Calculated properties

Calculations on the (100) surface of MgCd2Hg2Te5 [Imm2] (9.2 Å film) with DFT-LDA yield an IP of 5.40 eV. With r²SCAN, we obtain for Hf4Zr2CO2 [C2/m] a bulk elastic modulus of 175 GPa. Calculations on cubic Ba<sub>4</sub>Cu<sub>3</sub>O<sub>6</sub>Se [Im-3m, #229] with r²SCAN yield a lattice parameter a of 7.844 Å. Calculations on a neutral Ru vacancy (14-fold site) in Ru2CoNi2Al3 [R3m] (32-atom cell, from the pure elements) with SevenNet-l3i5 (machine-learned potential) yield a formation energy of 0.92 eV. With optB88-vdW, we obtain for H<sub>i</sub><sup>0</sup> in monoclinic Ba<sub>2</sub>GaTe<sub>4</sub> [P2<sub>1</sub>/m, #11] (cell size N<sub>atoms</sub> = 28) (remark: doubtful) a DOS within ~0.4 eV of E<sub>F</sub> of 0.119 states/eV per atom. With GGA-PBEsol, we obtain for C<sub>i</sub><sup>0</sup> in hexagonal ScNi<sub>6</sub>P<sub>4</sub> [P-6m2, #187] (33-atom simulation cell, with respect to the elemental phases) a formation energy of 2.46 eV. With r2SCAN+SOC, we obtain for the tetragonal SrCuGaSi<sub>2</sub> (100) surface [I-4m2, #119] (slab thickness = 8.5 Å) a DOS within ~0.2 eV of E<sub>F</sub> of 0.420 states/eV per atom. With r²SCAN, we obtain for the (101) surface of Ta4PtNi [P4/mcc] (7.8 Å film) a work function of 4.39 eV. Calculations on Sr2MnPt3Si4 [P-4m2] with HSE (remark: doubtful) yield a bulk elastic modulus of 110 GPa. With HSE, we obtain for a (110)-oriented slab of Hf<sub>2</sub>RhZn (≈9 Å thick, Rh → Ir substitution at the outermost Rh sites) a DOS within ~0.2 eV of E<sub>F</sub> of 0.501 states/eV per atom. With r²SCAN, we obtain for the monoclinic Co<sub>2</sub>PtNi<sub>2</sub> (001) surface [C2/m, #12] (slab thickness = 4.0 Å) (remark: doubtful: it includes the strain energy of another functional's geometry) a surface energy γ of 2.49 J/m2. Calculations on the monoclinic Pd<sub>8</sub>Au<sub>2</sub>Te (100) surface [C2/m, #12] (slab thickness = 13.7 Å) with GGA-PBEsol yield a DOS within ~0.2 eV of E<sub>F</sub> of 0.882 states/eV per atom.